{"compound": "GaAs(110) (clean surface)", "system": "surface Ga atom (bonded to 2 As, and to F of the adsorbate; 0.3 Å below the adsorbate-free surface's top heavy atom) beside reacted NF3 (split into FN (on As and Ga) and 2 × F (on Ga)), adsorbate coverage of 0.74 per nm²", "method": "r²SCAN+rVV10", "remark": "other products may be lower", "internuclear distance of the gallium-arsenic bond [angstrom]": 2.39, "length of the Ga-F bond to the adsorbed species [angstrom]": 1.76}
{"compound": "Al₃Ti", "space_group": "I4/mmm, #139", "system": "interstitial argon (Arᵢ) diffusion, resting state: Ar_Al + kicked-out Al", "method": "PBEsol on rescaled r²SCAN geometries", "remark": "not checked against measurements; the lowest interstitial has a host atom off its site, which may take a high barrier to reach; in the undisturbed crystal it would dissolve less, bind to vacancies much more strongly and perhaps move faster; reaching this path from the most stable site may cost more", "migration energy Em within the (001) plane excluding ZPE [eV]": 1.05, "activation energy for migration in the (001) plane including r2SCAN zero-point energy [eV]": 1.06}